| Crystal | Case | Functional | Remark | Result |
|---|---|---|---|---|
| interstitial hydrogen near the interface between amorphous Al₂O₃ and monolayer MoS₂ | 6.5 Å into the amorphous Al2O3 from interface 1, bonded to 1 O at charge +1, bonded to 2 Al at charge -1, Fermi level at the VBM of monolayer MoS2, against H2 molecules | HSE06+D3(BJ) | one site in one model; its depth differs with its charge; not checked against measurements | defect formation energy E_f for q = -1 2.54 eV |
| CN(ads) on HfSi(210) (Si-term., b < c < a) | - | r²SCAN+rVV10//rev-vdW-DF2 | the same calculation in rev-vdW-DF2 missed its lab check | E_f [CH₄(g)/NH₃(g)/H₂(g) reference] 2.16 eV |
| interstitial C atom close to the interface between Al₂O₃ and 4H-SiC(0001) | 0.5 Å into the amorphous Al2O3 from interface 2, the C face, (000-1), of 4H-SiC against Al2O3, bonded to 1 C + 3 Si at charge +2, bonded to 2 Al + 1 C + 1 Si at charge -4, Fermi level at the VBM of 4H-SiC, against graphite | HSE06 | one site in one model; includes a wider rearrangement of the stack; its depth differs with its charge; not checked against measurements | defect formation energy E_f for q = +2 0.08 eV; defect formation energy E_f for q = +1 1.21 eV |
| In_As point defect near the HfO₂/In-terminated InAs(001) heterointerface | 1.1 Å into the InAs from interface 2, the lower cation-terminated (001) face of InAs against HfO2, at a site bonded to 4 In, Fermi level at the VBM of InAs, against tetragonal In and grey As | HSE06 | one site in one model; a hybrid's energy for a metal is a doubtful reference; not checked against measurements | defect formation energy E_f for q = 0 1.95 eV; defect formation energy E_f for q = -1 2.60 eV; defect formation energy E_f for q = -2 3.35 eV |